Computed values

DFT (r2SCAN) gives Cu (Fm-3m) (under a constant hydrostatic pressure of 4 GPa, in tension along [100], other stresses relaxed, stress and strain counted from the hydrostatic state) (remark: past the first instability in r2SCAN) a shortest interatomic distance d(Cu–Cu) at the highest stress for pairs that were neighbours before straining of 2.34 Å and a maximum Cu-Cu distance at maximum stress among pairs that are neighbors at zero strain of 2.95 Å.